Computed values

Within optB88-vdW//rev-vdW-DF2, the reaction Mo(N(CH3)2)4(g) → Mo(s) + 4 HCN(g) + 4 H2(g) + 4 CH3(g) (remark: this method missed its lab check, putting depositions too far uphill) is found to have an electronic reaction energy ΔE_r of 13.20 eV, a Gibbs reaction energy at 200 °C, all gases at 1 bar each of 3.74 eV, a Gibbs reaction energy at 300 °C, all gases at 1 bar each of 2.12 eV and a Gibbs reaction energy at 400 °C, all gases at 1 bar each of 0.49 eV.